DFT results

Rb2Mg2AsSb (P4mm)
functional: PBEsol
formation energy: -0.61 eV per atom

orthorhombic TiAl₅Mo₃Ni₃ (Cmm2)
functional: PBEsol
volume: 13.5 Å³ per atom

tetragonal HfCuGeSi (P4/nmm)
functional: r2SCAN
density of states within about 0.2 eV of the Fermi level: 0.371 states/eV per atom

BeHg3S2Se2 (Fmm2), +2% biaxial strain in the (001) plane
functional: TM
theoretical smallest direct gap: 0.468 eV

Hf3TiP4 (P3m1)
functional: BLYP
formation energy: -1.21 eV per atom

Mo3Cu (Immm)
functional: LDA
formation energy: 0.26 eV per atom

rhombohedral Nb₂WAl₃ (R3̄m)
functional: r2SCAN
resistivity times mean free path, ρλ (along c): 12.27 10⁻¹⁶ Ω m²

Sc2HfZrTi4Sb4 (Amm2)
functional: PBEsol
density of states within about 0.4 eV of the Fermi level: 0.833 states/eV per atom
shear modulus (Hill average): 54.07 GPa
Young's modulus (Hill average): 140.1 GPa
highest zone-centre vibration of the computed cell: 295.8 cm⁻¹
energy of mixing from ScHfTi2Sb2 and ScZrTi2Sb2 in the I4mm structure: 0.072 meV/atom
Poisson's ratio (Hill average): 0.295

tetragonal Hf₃TiPd₂ (P4mm), biaxially strained by -0.8% in the (001) plane
functional: PBEsol
volume: 18.0 Å³ per atom

hexagonal Sc₂O (P6₃mc)
functional: PBEsol
resistivity at 300 K: 93.8 μΩ cm

monoclinic BaZrSi₂O₇ (C2)
functional: r2SCAN
theoretical smallest direct gap: 5.074 eV

Sr2Cd3O5 (Cmmm)
functional: r2SCAN+rVV10
volume: 15.6 Å³ per atom

orthorhombic CsLiCdTeSe (C222₁)
functional: LDA
formation energy: -1.04 eV per atom

tetragonal BaMgBiF (P4/nmm), biaxially strained by -1% in the (001) plane
functional: r2SCAN+D3(BJ)
volume: 26.2 Å³ per atom

Ga3PAsN (Imm2)
functional: MS-PBEl
volume: 18.0 Å³ per atom

hexagonal BaAgSn (P6₃/mmc)
functional: PBEsol
elastic constant C33: 39.93 GPa
elastic constant C44: 16.06 GPa
Drude plasma energy (mean over directions): 3.753 eV
Drude plasma energy (in the basal plane): 4.311 eV
Drude plasma energy (along c): 2.255 eV
resistivity times mean free path, ρλ (mean over directions): 14.88 10⁻¹⁶ Ω m²

rhombohedral NaIrS₂ (R3̄m)
functional: PET-MAD-S 1.6+D3(BJ) (machine-learned potential)
remark: without LO-TO splitting
highest zone-center phonon frequency: 333 cm⁻¹

Mg2SiGeBi4 (I-4)
functional: r2SCAN+rVV10
volume: 33.3 Å³ per atom

Rb2AuBr (P4/mmm)
functional: PBEsol
static dielectric constant: 8.2

Ga2Al4N3As3 (P3m1)
functional: HSE06
theoretical band gap: 0.00 eV

hexagonal Zn₃SeTe₂ (P6₃mc)
functional: SOGGA
hole mass (harmonic mean over directions): 0.216 m_e
shear modulus (Hill average): 24.04 GPa
Young's modulus (Hill average): 62.92 GPa
elastic constant C11: 88.57 GPa
elastic constant C12: 41.38 GPa

Li4CaSb2 (R-3m)
functional: PBEsol
mean electron effective mass: 0.35 electron masses

tetragonal Al₃N₂P (I4̄m2)
functional: PBEsol
remark: doubtful: the gap is so narrow that the bands may be crossed or inverted
theoretical smallest direct gap: 0.573 eV

triclinic AgMnInS₃ (P1)
functional: r2SCAN
largest spin moment on one atom: 4.287 μB